Calculated properties

At the HSE06 level, Nb substituting for Ge in Ga2Ge2O7 [C2/m] (1 in 6) shows a calculated largest eigenvalue gap in the neighborhood of the Fermi level of 3.845 eV and a calculated occupied-unoccupied gap of 0.000 eV.
At the PBEsol level, a neutral Ge vacancy in SnGeSeTe [Pm] (32-atom cell) shows an average outward displacement of the defect's nearest neighbors of 0.416 angstrom and a maximum host-atom displacement Δr_max of 0.416 angstrom.
According to HISS, a (010) film of Cd2HgTe3 (thickness ≈ 14 Å, indexed as {110} in the underlying cubic cell, Se substituted for the outermost Te) has a calculated smallest direct gap of 1.717 eV.
According to PBEsol, the (010) surface of CuGeP3Si [#8] (5.6 Å slab) has a work function Φ of 5.22 eV.
At the PBEsol level, W substituting for Ta in TaMnGe [P-62m] (1 in 9) (remark: doubtful) shows an a-axis lattice constant of 6.410 angstrom, a c-axis length of 3.557 angstrom, an average distance from the dopant site to its 11 nearest neighbors of 2.752 angstrom and a change in cell volume per atom of 0.445 %.
According to TM, AuPt5 [#123] has a density of states within about 0.2 eV of the Fermi energy of 1.490 states/eV per atom.
At the r2SCAN level, the (100) surface of PdPtGe [I-4m2] (6.0 Å film) shows an average nearest-neighbour interatomic distance of 2.466 angstrom, a film thickness (nucleus to nucleus) of 4.072 angstrom and a minimum interatomic distance of 2.431 angstrom.
According to HSE06, Hf2PtSi3 [#69] has a density of states within about 0.4 eV of the Fermi energy of 0.227 states/eV per atom.
At the PBEsol level, NbO7Sr2Ta [#38] shows an enthalpy of formation of -3.10 eV per atom.
At the PET-OMAD-S (machine-learned potential) level, a neutral Y vacancy (next to 5 As and 1 Sb) in Y4As3Sb [Cmmm] (32-atom cell, from the pure elements) shows a formation energy E_f of 5.63 eV.
According to rev-vdW-DF2, W(Nb) in cubic perovskite BaNbO3 [#221] (1 of 7 replaced) has a density of states within about 0.4 eV of the Fermi energy of 0.260 states/eV per atom.
According to rMS-RPBEl, I(S) (site 4 of 10) in Hf2NbS10Zr2 [#156] (1 of 30 replaced) (remark: doubtful: it includes the strain energy of another functional's geometry) has a ΔE_sub of 0.79 eV.
According to MEAM (force field), the (110) surface of Co5Pd [#123] (7.2 Å slab) has a surface energy σ of 2.18 J/m2.
At the r²SCAN+SOC level, the (101) surface of Nb2Ti [#139] (12.4 Å slab) shows a density of states within about 0.2 eV of the Fermi energy of 1.157 states/eV per atom.
According to LDA, MnSe4TiV [#1] has a maximum local spin moment of 4.175 μB.
At the r2SCAN level, RuSi2Zr2 [#71] shows an a-axis lattice constant of 3.834 angstrom, a b of 5.284 angstrom, a c-axis length of 8.255 angstrom, a calculated density of 6.746 g/cc, an average nearest-neighbour interatomic distance of 2.563 angstrom and an average distance from Ru to its 4 nearest neighbors of 2.395 angstrom.